Simulation summary

1. monoclinic In$_6$PAs$_5$ (Pm), +4.5% shear, axes [001] and [100]: PBE+D4 energy relative to the unstrained cell 3.872 meV/atom, shear stress 0.979 GPa
2. rhombohedral TiCrC$_2$ (R$\bar{3}$m), under biaxial strain of -1.6% in the (11$\bar{2}$0) plane: SevenNet-l3i5 (machine-learned potential) energy relative to the unstrained cell 6.447 meV/atom, mean in-plane stress, positive in tension -7.122 GPa
3. Ba2LaNbO6 (C2/m), +2% biaxial strain in the (001) plane, other dimensions held: PET-OMAD-S+D3(BJ) (machine-learned potential) energy relative to the unstrained cell 9.346 meV/atom, mean in-plane stress, positive in tension 4.500 GPa
4. monoclinic Zr$_2$TiSSe$_5$ (Cm), under uniaxial strain of +1% in the [010] direction: r2SCAN+D3(BJ) energy relative to the unstrained cell 0.788 meV/atom, uniaxial stress, positive in tension 1.134 GPa
5. tetragonal ordered Sn$_{0.5}$Ge$_{0.5}$O$_2$ (P$\bar{4}$2$_1$m), +1.12% shear, axes [100] and [001]: rigid-ion Morse (force field) energy relative to the unstrained cell 0.584 meV/atom, shear stress 1.567 GPa
6. BiSbSTe2 (Pm), +1.5% biaxial strain in the (001) plane: CHGNet 0.3.0 (machine-learned potential) (remark: doubtful: it relaxed to a cell whose proportions differ from the given one's by over 8%) energy relative to the unstrained cell 0.871 meV/atom, mean in-plane stress, positive in tension 0.253 GPa
7. Sc2InGaO6 (P-3m1), -2% biaxial strain in the (0001) plane: PBEsol energy relative to the unstrained cell 13.57 meV/atom, mean in-plane stress, positive in tension -9.063 GPa
8. monoclinic Cd$_2$Mn$_3$O$_8$ (C2/m), (010) in-plane biaxial strain of +3%, no out-of-plane cell relaxation: LDA (remark: doubtful) energy relative to the unstrained cell 21.71 meV/atom
9. tetragonal CaMnBi$_2$ (P4/nmm), +3% shear, axes [110] and [001]: MACE-MPA-0 (machine-learned potential) (remark: not the ground state) energy relative to the unstrained cell 1.532 meV/atom, shear stress 0.585 GPa
10. monoclinic Mg$_3$Al$_4$ (C2/m), under biaxial strain of +2% in the (001) plane: rev-vdW-DF2 (remark: doubtful: it includes the strain energy of another functional's geometry) energy relative to the unstrained cell -0.890 meV/atom
11. tetragonal GeSi$_5$ (I$\bar{4}$m2), under biaxial strain of -1% in the (110) plane: PBEsol energy relative to the unstrained cell 2.138 meV/atom, mean in-plane stress, positive in tension -1.674 GPa
12. trigonal Ru$_3$Ni$_5$Ge$_2$Si$_2$ (P3m1), under biaxial strain of +1.6% in the (0001) plane: MACE-MPA-0 (machine-learned potential) energy relative to the unstrained cell 7.419 meV/atom, mean in-plane stress, positive in tension 5.942 GPa
13. monoclinic ordered PtGe$_{0.125}$Si$_{0.875}$ (Pm), (010) in-plane biaxial strain of -2.25%, no out-of-plane cell relaxation: PET-OMat-S (machine-learned potential) energy relative to the unstrained cell 19.20 meV/atom, mean in-plane stress, positive in tension -9.435 GPa
14. wurtzite InAs (P63mc), +1% biaxial strain in the (11-20) plane, other dimensions held: PBEsol energy relative to the unstrained cell 2.177 meV/atom, mean in-plane stress, positive in tension 1.244 GPa
15. θ-TaN (P$\bar{6}$m2), under biaxial strain of -1.2% in the (0001) plane: MACE-MPA-0 (machine-learned potential) energy relative to the unstrained cell 7.961 meV/atom, mean in-plane stress, positive in tension -9.835 GPa
16. c-BN, under biaxial strain of -1% in the (001) plane: PBE energy relative to the unstrained cell 3.394 meV/atom, mean in-plane stress, positive in tension -9.079 GPa